Computed values

Q: What does HSE06 hybrid DFT give for Cu_i–Sr_Hf in baddeleyite-type HfO2 (in its lowest form at each charge) (remark: not checked against measurements)?
A: The change in formation energy at a hydrostatic volume change of -1.5% (charge +1, Fermi level at the valence band top) is 384 meV, the change in formation energy at a hydrostatic volume change of +1.5% (charge +1, Fermi level at the valence band top) is -396 meV, the change in formation energy at -2% biaxial strain in the (001) plane (charge +1, Fermi level at the valence band top) is 758 meV, the change in formation energy at +2% biaxial strain in the (001) plane (charge +1, Fermi level at the valence band top) is -798 meV, the change in formation energy at -1% strain under uniaxial stress along [100] (charge +1, Fermi level at the valence band top) is 188 meV and the change in formation energy at +1% strain under uniaxial stress along [100] (charge +1, Fermi level at the valence band top) is -197 meV.